{"compound": "gallium(III) phosphide", "space_group": "I-4m2", "system": "neutral Ga vacancy, under +1.2% of biaxial strain in the (001) plane, 32-atom cell, P-rich", "method": "GGA-PBE", "formation enthalpy [eV]": 3.55}
{"compound": "Cu2InAlO4", "space_group": "P-3m1", "system": "neutral Al-on-In antisite, 32-atom cell, from the pure elements", "method": "GGA-PBEsol", "formation enthalpy [eV]": -4.22}
{"compound": "sulvanite-type copper niobium sulfide", "system": "neutral S vacancy, 32-atom cell, from the pure elements", "method": "MACE-MPA-0 (machine-learned potential)", "formation enthalpy [eV]": 3.05}
{"compound": "SnSi2C3", "space_group": "P3m1", "system": "neutral Sn vacancy, 24-atom cell, from the pure elements", "method": "GGA-PBE", "formation enthalpy [eV]": 4.42}
{"compound": "Ga3AlGeO8", "space_group": "Cm", "system": "neutral O vacancy (site 5 of 8), 26-atom cell, from the pure elements", "method": "GGA-PBEsol", "formation enthalpy [eV]": 5.83}
{"compound": "Zn3GeO4", "space_group": "R3m", "system": "neutral Zn vacancy (3-fold site), 32-atom cell, from the pure elements", "method": "PET-MAD-S 1.6 (machine-learned potential)", "remark": "doubtful: it includes the strain energy of another functional's geometry", "formation enthalpy [eV]": 0.61}
{"compound": "Mg2SnSiN4", "space_group": "I-4", "system": "neutral Sn interstitial, 32-atom cell, from the pure elements", "method": "LDA", "remark": "doubtful: it includes the strain energy of another functional's geometry", "formation enthalpy [eV]": 8.10}
{"compound": "FeNbS4", "space_group": "P-6m2", "system": "neutral H interstitial, 24-atom cell, from the pure elements", "method": "LDA", "remark": "doubtful: it includes the strain energy of another functional's geometry", "formation enthalpy [eV]": 0.94}
{"compound": "InAl3N4", "space_group": "P3m1", "system": "neutral N vacancy (site 2 of 4), 32-atom cell, from the pure elements", "method": "revPBE+D3(BJ)", "remark": "doubtful: it includes the strain energy of another functional's geometry", "formation enthalpy [eV]": 4.63}
{"compound": "3R-silver indium oxide", "system": "neutral F interstitial, 28-atom cell, from the pure elements", "method": "SevenNet-l3i5 (machine-learned potential)", "formation enthalpy [eV]": -1.45}
{"compound": "TiSn3S8", "space_group": "R-3m", "system": "neutral Sn vacancy, 24-atom cell, from the pure elements", "method": "GGA-PBEsol", "formation enthalpy [eV]": 1.96}
{"compound": "inverse spinel cadmium orthostannate", "space_group": "Imma", "system": "neutral Cd self-interstitial, 28-atom cell, from the pure elements", "method": "MACE-MPA-0 (machine-learned potential)", "formation enthalpy [eV]": 1.72}